DFT results

Within ωB97X-D3(BJ), gaseous BiS⁺ (singlet, cation of: bismuth monosulfide) is found to have an internuclear separation R(Bi–S) of 2.187 angstrom.

Within r2SCAN, a substitutional Hf impurity at the Al site (Hf_Al) in zinc-blende AlAs (F4̄3m, cubic) is found to have a Hf–As nearest-neighbour bond length for charge 0 of 2.57 angstrom and a Hf off-site displacement, q = 0 of 0.05 angstrom.

(Ca, Ta)-codoped w-GaN with Ca on 25% and Ta on 12.5% of cation sites (stress-free, one quasi-random Ga30Ca12Ta6N48 cell, single domain) was studied in HSE06 (remark: not checked against measurements), where its elastic stiffness C11 equals 215 GPa, its elastic stiffness C12 equals 97 GPa, its elastic stiffness C13 equals 85 GPa, its elastic stiffness C33 equals 156 GPa and its elastic stiffness C44 equals 46 GPa.

Within transition-state theory on r2SCAN+rVV10, the reaction PH3 → PH2* + H* (with the H going to the surface's O) on amorphous Al2O3 with 7.2 OH per nm² (1.11 nm² cell, gas at 10 Pa) (remark: this method missed its lab check on sticking probabilities; one patch of a glass that a learned potential made; other bonds change too; the slab has a lower form) is found to have a log10(k_rev/s⁻¹) at 250 °C of 7.1.

Within TASK, oxygen vacancy near the a-HfO₂/a-Al₂O₃ interface (5.2 Å into the amorphous HfO2 from interface 2, at a site bonded to 4 Hf) (remark: one site in one model; shallow levels aren't counted; a lower structure may be missing) is found to have a stable charge state q at E_F = E_V (amorphous HfO₂) of 2 e and a stable charge state at the CBM of amorphous HfO₂ of -2 e.

γ-ZrNiH₃ (r2SCAN structure, axes a < c < b) was studied in LAK, where its Sharvin conductance per unit area through the (001) plane equals 0.515 ×10¹⁵ S/m², its Sharvin conductance per unit area through the (100) plane equals 0.571 ×10¹⁵ S/m², its Sharvin conductance per unit area through the (010) plane equals 0.455 ×10¹⁵ S/m², its Sharvin conductance per unit area through the (110) plane equals 0.570 ×10¹⁵ S/m², its Sharvin conductance per unit area through the (101) plane equals 0.584 ×10¹⁵ S/m² and its Sharvin conductance per unit area through the (011) plane equals 0.498 ×10¹⁵ S/m².

Within rev-vdW-DF2, the Ge_Si defect in the topmost plane of the Si-terminated (021) surface of ZrSi₂ (axes c < a < b) (remark: this method missed its lab check on pure metals) is found to have a ΔE_sub (Ge from Ge(s), Si to Si(s)) of -0.30 eV and an impurity segregation energy, E(this site) − E(same site type 5.6 Å deep) of -0.45 eV.

Within r2SCAN, Bᵢ diffusion in cubic Al1 Co1 (Pm3̄m, cubic) (at the highest saddle for diffusion in three dimensions, B next to 4 Co and 2 Al) (remark: run without spin, though r2SCAN would give the crystal moments) is found to have a partial charge on boron from Bader analysis of -1.21 e and a Bader atomic volume of boron of 9.9 Å3.

Within DD-PBE0, interstitial H in amorphous InGaZnO4 (remark: a learned potential made the glass; not checked against measurements) is found to have a standard deviation across samples of the (+1/-1) charge transition level, using the most stable site for each charge state (hydride only for charge -1) of 0.08 eV.

Within harmonic transition-state theory on rev-vdW-DF2, Al(CH₃)F₂_ads → Al(CH₃)F_ads + F_ads on aluminum-terminated Al₃Ti(110) (remark: this method missed its lab check on barriers) is found to have a decadic logarithm of the forward rate coefficient in s⁻¹ at 200 °C of 6.9, a decadic logarithm of the forward rate coefficient in s⁻¹ at 300 °C of 7.9, a decadic logarithm of the forward rate coefficient in s⁻¹ at 400 °C of 8.7, a log10 k_b (s⁻¹ per site, unit coverages) at 300 °C of 11.7 and a common logarithm of the reaction probability per molecule striking the surface from the gas at 300 °C of 0.0.

gaseous Ru(Me-amd) (name: (N,N'-dimethylacetamidinato)ruthenium) was studied in ωB97M-V//ωB97X-D3(BJ) (remark: a ground state's spin is unsure), where its ΔE_relax (anion, neutral geometry → anion geometry) equals -0.11 eV.

Within r2SCAN, a Ga atom (bonded to 4 O; 2.95 Å from the defect) at an O vacancy holding two H (charge 0; as two H on metals; the missing O was bonded to 1 In, 2 Ga and 1 Zn; nearest metals Zn at 1.9 Å, Ga at 2.0 Å, In at 2.2 Å, Ga at 3.0 Å and Ga at 3.2 Å) in a-In–Ga–Zn–O with cation ratio In:Ga:Zn = 1:2:1 (remark: such values missed their lab check; a learned potential made the glass; includes a lasting rearrangement of the glass) is found to have a ⁷¹Ga QCC (C_Q) of 17.8 MHz and a η_Q of 0.53.

a freestanding ZrO₂ membrane with (110) faces and 2 cation layers, derived from the centrosymmetric Pbcn polymorph (indexed on a 5.0 × 5.6 × 5.2 Å cell, bare, held to its symmetry) was studied in r2SCAN+rVV10 (remark: not checked against measurements; the Pbcn crystal isn't quite a minimum; keeps its phase only while its symmetry is held), where its average surface M–O_2c bond length equals 2.00 angstrom, its mean QTAIM charge of surface O with 2 nearest-neighbour cations equals -1.25 e, its average surface M–O_3c bond length equals 2.10 angstrom and its mean QTAIM charge of surface O with 3 nearest-neighbour cations equals -1.35 e.

cleavage of the CoO–O bond in gas-phase CoO₂ was studied in B2GP-PLYP-D3(BJ)//ωB97X-D3(BJ) (remark: not checked against measurements; a ground state's spin is unsure; spin-contaminated), where its bond cleavage energy at 0 K equals 3.96 eV.

Li adatom on free-standing O-doped 1H-MoS₂ monolayer (one upper-face S replaced by O) was studied in r2SCAN+rVV10 (remark: this method missed its lab check), where its E_sheet + E_free atom − E_sheet+atom at the most stable site equals 2.34 eV, its transition-state energy relative to the isolated atom, for passage through the sheet equals 2.65 eV, its lowest-energy-site energy with respect to bulk lithium equals -0.72 eV, its transition-state energy for passing through the sheet, relative to bulk Li equals 4.27 eV, its relative energy of the deepest site (zero: adatom on pristine sheet) equals -0.44 eV and its ΔE_TS for passing through the sheet (ref. adatom on pristine sheet) equals 4.55 eV.

A substitutional Al impurity at the Si site (Al_Si) in sinoite (Si₂N₂O) (in its lowest form at each charge) was studied in DD-r2SCAN (remark: the supercell may bias an open shell's anisotropy; not checked against measurements), where its lowest eigenvalue of the elastic dipole tensor in charge state +1, with the Fermi level at the VBM (positive for lattice expansion) equals 2.3 eV, its elastic dipole tensor, middle principal component, q = +1, E_F at VBM, positive if the defect expands the lattice equals 3.3 eV and its elastic dipole tensor, max. principal value (q = +1, E_F at VBM, > 0 for expansion) equals 7.4 eV.